Simulation summary

An O atom (neighbours Ga at 1.85 Å (which has 4 O), Ga at 1.89 Å (4 O), In at 2.40 Å (6 O); 2.05 Å from the defect) at an O vacancy (charge +1; the missing O was bonded to 1 In, 1 Ga and 1 Zn; nearest metals Zn at 1.7 Å, Ga at 2.0 Å, In at 2.2 Å, Ga at 2.8 Å and Zn at 3.5 Å) in amorphous In-Ga-Zn oxide (In:Ga:Zn = 2:1:1) was studied in r²SCAN (remark: a learned potential made the glass; it may ionize in a larger cell; this form is never the stable one in HSE06), where its net s spin on the atom (in its PAW sphere) equals 0.005 electrons and its net p spin on the atom (in its PAW sphere) equals 0.042 electrons.
the reaction Rh(CH2CHCHCH2)Cp(g) + 1/2 CH3CH(CH3)OH(g) → Rh(s) + CpH(g) + 1/2 CH3C(CH2)OH(g) + CH2CHCHCH2(g) was studied in ωB97M(2) with measured sublimation enthalpies (remark: the same calculation in ωB97M-V missed its lab check), where its reaction enthalpy at 298 K equals 0.82 eV.
Within r²SCAN, Rh3Y2Ge in R-3m, No. 166 (remark: not checked against measurements) is found to have a share of the projected density of states at the Fermi level (Ge s orbitals) of 1 % and a share of the projected density of states at the Fermi level (Ge p orbitals) of 12 %.
skutterudite IrP3 was studied in r2SCAN+rVV10//rev-vdW-DF2 (remark: not checked against measurements), where its energy of formation (from solid Ir and black phosphorus) equals -0.74 eV/atom.
XeF2 adsorbed on amorphous Al2O3 with 7.2 F per nm² (coverage 0.90 per nm², intact) was studied in r2SCAN+rVV10 (remark: not checked against measurements; one small patch, and a learned potential made the glass; the surface is metastable, as it has a lower form; at best metastable, as a reacted form is lower in r2SCAN+rVV10), where its adsorption energy (negative if bound) equals -1.41 eV.
Ru substituting for B in h-BN was studied in r2SCAN+rVV10 (remark: this charge state isn't settled), where its distance from the Ru atom to its nearest neighbour, N (charge -3) equals 2.03 Å and its displacement of the Ru atom from the lattice site (charge -3) equals 1.02 Å.
one Pd atom on free-standing graphene with a divacancy whose 4 rim atoms each carry one H was studied in RPBE on r2SCAN+rVV10 geometries (remark: not checked against measurements), where its barrier to pass through the sheet from where it lands equals 1.45 eV.
polar orthorhombic (Pca21) ZrO2 with La on 6.25% of the cation sites and Ta on 6.25% of the cation sites (stress-free, one quasi-random Zr28La2Ta2O64 cell) was studied in r2SCAN+rVV10, where its volume per cation site equals 34.48 Å³ and its mean polar displacement of the anions from their fluorite sites equals 0.282 Å.
Within r²SCAN, a Zn atom (bonded to 4 O; 3.38 Å from the defect) at an O vacancy (charge +2; the missing O was bonded to 2 In, 1 Ga and 1 Zn; nearest metals In at 2.4 Å, In at 2.5 Å, Zn at 2.6 Å, Ga at 2.8 Å and Zn at 2.9 Å) in amorphous In-Ga-Zn oxide (In:Ga:Zn = 2:1:3) (remark: such values missed their lab check; a learned potential made the glass) is found to have a quadrupole coupling C_Q of ⁶⁷Zn of 21.2 MHz and a field-gradient asymmetry η of 0.65.
a hexagonal wurtzite Al0.75Sc0.25N(0001) slab between the N-terminated (111) surfaces of two TaN electrodes shorted together (8 cation layers thick, ordered alloy with minority cations in zigzag chains, rock-salt TaN strained to match the film, abrupt interfaces, single domain) was studied in TASK on r2SCAN+rVV10 geometries (remark: the same calculation in r2SCAN+rVV10 missed its lab check; an electrode reconstructed; includes any change in the interface's bonding), where its change in the electron barrier on polarization switching (pointing away from the electrode minus toward it) equals -0.57 eV.
a freestanding (110)-oriented ZrO2 thin film 8 cation layers thick, cut from the ferroelectric orthorhombic Pca2_1 phase (bulk P along [001], NH-substituted surfaces (1 O replaced per 37 Å² on each)) was studied in PBEsol on r2SCAN+rVV10 geometries (remark: not checked against measurements), where its surface energy (mean of both faces, relative to the crystal and free NH3 and H2O at 0 K) equals 2.00 J/m2, its energy relative to the bulk monoclinic (P21/c) phase and free NH3 and H2O at 0 K equals 631.0 meV per cation, its energy of the crystal that it was cut from relative to the bulk monoclinic (P21/c) phase equals 52.3 meV per cation and its energy change from the bare film (per O replaced by NH, taking up NH3 and giving off H2O, negative if favorable) equals 1.089 eV.
Within r2SCAN+rVV10, the reaction NH2* + aniline → NHPh* + NH3 on Si(100)-2×1 fully covered by H–Si–Si–NH2 dimers with the same orientation along the row (1.18 nm² surface unit cell) is found to have a H-N distance at the transition state (a bond that the reaction forms) of 1.24 Å, a Si-N distance at the transition state (a bond that the reaction forms) of 2.14 Å, a N-H distance at the transition state (a bond that the reaction breaks) of 1.33 Å and a lower bound on the transition state's imaginary frequency of 1267 cm-1.
Within r2SCAN+rVV10//rev-vdW-DF2, the bimolecular surface step Rh(CO)2(ad) + Al(CH3CH(CH2)CH3)3Cl(ad) → Rh(CH3CH(CH2)CH3)(CO)2(ad) + Al(CH3CH(CH2)CH3)2Cl(ad) on the Al/Rh-terminated (110) facet of RhAl (remark: the same calculation in rev-vdW-DF2 missed its lab check) is found to have an activation barrier from the separately adsorbed reactants of 0.66 eV.
The reaction Si-C + NH3 → Si-NH2 + H-C of one molecule with one Si-C bond in hydrogenated a-SiCN containing 21 atom % H (Si46N32C26H28 supercell) (at one 1.96 Å bond picked for a low transition state, with the attacked Si bonded to 1 H and 3 C, and the leaving C to 4 Si at angles of 87°, 99° and 117° to the bond, at the transition state) was studied in r2SCAN+rVV10 (remark: the glass is a bond-switching model; other bonds change too; the highest of 2 saddles), where its Bader charge of the attacked Si equals 2.72 e, its Bader charge of the leaving C equals -2.56 e, its Bader charge of the molecule's N equals -1.44 e and its Bader charge of the transferred H equals 0.47 e.
the gas-phase dissociative ionization e⁻ + SnMe3F → SnMe3⁺ + F + 2 e⁻ was studied in PBE0-D3(BJ)//ωB97X-D3(BJ) (remark: not checked against measurements), where its thermochemical threshold energy at 0 K equals 11.48 eV.
lone rhodium adatom on suspended monolayer graphene with a single C vacancy whose 3 bordering atoms are all nitrogen substitutionals (at the transition state for crossing the sheet) was studied in r2SCAN+rVV10, where its deformation energy of the sheet equals 4.24 eV.